Simulation summary

hydroxylated (-111) surface of monoclinic HfO2 (2.3 terminal OH/nm², 2.3 bridging OH/nm², 2.3 H2O/nm²), surface Hf atom (bonded to 6 O, and to O of the adsorbate; 1.9 Å below the adsorbate-free surface's top heavy atom) beside intact adsorbed HCOOH, θ = 0.76 nm⁻² | PBEsol ΔSCF on r2SCAN+rVV10 geometries (remark: its lab check passed, but had no case like this; its calibration, in a metal, may not carry over; at best metastable, as a reacted form is lower; less sure for a transition metal in a compound) | BE(Hf 4f7/2) relative to E_vac of the surface prior to adsorption (single-line experimental calibration): 20.82 eV
a-Si2N2O with 1.7 NH2/nm², 3.4 OH/nm² and 3.4 NH/nm², Hf atom (bonded to 4 F, and to 2 N of the surface) of intact adsorbed HfF4, θ = 0.85 nm⁻² | r2SCAN ΔSCF on r2SCAN+rVV10 geometries (remark: its lab check passed, but had no case like this; one small patch, and a learned potential made the glass; the surface is metastable, as it has a lower form; its calibration, in a metal, may not carry over; less sure for a transition metal in a compound) | BE(Hf 4f7/2) relative to E_vac of the surface prior to adsorption (single-line experimental calibration): 22.28 eV